The reaction Ru(chd)(CO)3 → C9H7O3Ru* + H* (by C-H scission; Ru(chd)(CO)3 = tricarbonyl(1,3-cyclohexadiene)ruthenium) at a full inhibitor layer of 3-hexyne (bound by hexyne → C6H9* + ½ H2; 3.2 per nm²) on bare Ru(0001) (1.57 nm² cell, gas at 10 Pa) was studied in transition-state theory on rev-vdW-DF2//r2SCAN+rVV10 (remark: not checked against measurements; a product has no bond to the surface, and might desorb; an unconfirmed saddle; assumes that the H is carried off; the inhibitors move aside, over an unknown barrier; with estimated vibrations), where its log10 of the net rate per site in s⁻¹ at 150 °C, ignoring competing reactions equals -23.3, its log10 of the net rate per site in s⁻¹ at 250 °C, ignoring competing reactions equals -19.6 and its log10 of the net rate per site in s⁻¹ at 350 °C, ignoring competing reactions equals -17.1.
The reaction Hf(NMe2)4 → HfC8H24N4(H)* (in which the surface's O-H bond parts, with what it took from the surface in brackets; Hf(NMe2)4 = tetrakis(dimethylamido)hafnium) at a full inhibitor layer of bis(dimethylamino)dimethylsilane (bound by SiMe2(NMe2)2 + H* → SiC4H12N* + C2H7N; 1.7 per nm²), less one molecule per cell, on amorphous HfO2 with 6.7 OH per nm² (1.19 nm² cell, gas at 10 Pa) was studied in transition-state theory on HSE06-D3(BJ)//r2SCAN+rVV10 (remark: not checked against measurements; one patch of a glass that a learned potential made; other bonds change too; the product can fall back, so it assumes a further step that takes 1 s; with estimated vibrations), where its log10 of the net rate per site in s⁻¹ at 150 °C, ignoring competing reactions equals 4.1, its log10 of the net rate per site in s⁻¹ at 250 °C, ignoring competing reactions equals 4.1 and its log10 of the net rate per site in s⁻¹ at 350 °C, ignoring competing reactions equals 3.8.
Within transition-state theory on optB88-vdW//r2SCAN+rVV10, the reaction [C4H10O3Si]H* + HfCl4 → [C4H10O3Si]HfCl3* + HCl at a full inhibitor layer of butyltrihydroxysilane (bound by Si(nBu)(OH)3 + NH2* → SiC4H11O3* + NH3; 3.4 per nm²) on amorphous Si3N4 film surface with NH2 and NH site densities of 4.3 and 4.3 nm⁻², respectively (1.16 nm² supercell, gas pressure 10 Pa) (remark: not checked against measurements; from a constrained structure, not a true saddle; its edge-sharing tetrahedra may be unusually reactive; one patch of a glass that a learned potential made; the slab has a lower form; the top may be a constrained point on the way into the layer; with estimated vibrations) is found to have a log10 of the net rate per site in s⁻¹ at 150 °C, ignoring competing reactions of 4.1, a log10 of the net rate per site in s⁻¹ at 250 °C, ignoring competing reactions of 3.4 and a log10 of the net rate per site in s⁻¹ at 350 °C, ignoring competing reactions of 2.7.
The reaction [C4H9O3P]H* + HfCl4 → [C4H9O3P]HfCl3* + HCl at a full inhibitor layer of butylphosphonic acid (bound by BuPO3H2 + OH* → PC4H10O3* + H2O; 3.4 per nm²), less one molecule per cell, on amorphous SiO2 surface with an OH density of 4.1 nm⁻² (1.45 nm² supercell, gas pressure 10 Pa) was studied in transition-state theory on rev-vdW-DF2//r2SCAN+rVV10 (remark: not checked against measurements; from a constrained structure, not a true saddle; one patch of a glass that a learned potential made; the constraint may raise the top; the products lie above the transition state; the separated products may be too high; the slab has a lower form; with estimated vibrations), where its log10 of the net rate per site in s⁻¹ at 150 °C, ignoring competing reactions equals 3.5, its log10 of the net rate per site in s⁻¹ at 250 °C, ignoring competing reactions equals 4.1 and its log10 of the net rate per site in s⁻¹ at 350 °C, ignoring competing reactions equals 4.1.
The reaction Mo(NtBu)2(NMe2)2 → Mo(NtBu)2(NMe2)* + NMe2* (Mo(NtBu)2(NMe2)2 = bis(tert-butylimido)bis(dimethylamido)molybdenum) at a full inhibitor layer of trimethoxy(propyl)silane (bound by Si(nPr)(OMe)3 → SiC5H13O2* + CH2O* + ½ H2; 2.0 per nm²), less one molecule per cell, on W(110) (clean surface) (1.48 nm² supercell, gas pressure 10 Pa) was studied in transition-state theory on rev-vdW-DF2//r2SCAN+rVV10 (remark: not checked against measurements; a higher saddle may lie on the way; an unconfirmed saddle; the product can fall back, so it assumes a further step that takes 1 s; the reference layer relaxed to a lower form; with estimated vibrations), where its log10 of the net rate per site in s⁻¹ at 150 °C, ignoring competing reactions equals -2.8, its log10 of the net rate per site in s⁻¹ at 250 °C, ignoring competing reactions equals -6.0 and its log10 of the net rate per site in s⁻¹ at 350 °C, ignoring competing reactions equals -8.2.
The reaction Hf(NO3)4 → Hf(NO3)3* + NO3* on amorphous Al2O3 surface with an OH density of 7.2 nm⁻² (1.11 nm² supercell, gas pressure 10 Pa) was studied in transition-state theory on optB88-vdW//r2SCAN+rVV10 (remark: r2SCAN+rVV10 missed its lab check on sticking probabilities; a lower path may exist; includes a surface proton's move; one patch of a glass that a learned potential made; other bonds change too; the product can fall back, so it assumes a further step that takes 1 s; the slab has a lower form; with estimated vibrations), where its log10 of the net rate per site in s⁻¹ at 150 °C, ignoring competing reactions equals -8.0, its log10 of the net rate per site in s⁻¹ at 250 °C, ignoring competing reactions equals -5.7, its log10 of the net rate per site in s⁻¹ at 350 °C, ignoring competing reactions equals -4.8 and its log10 of the net rate per site in s⁻¹ at 450 °C, ignoring competing reactions equals -5.0.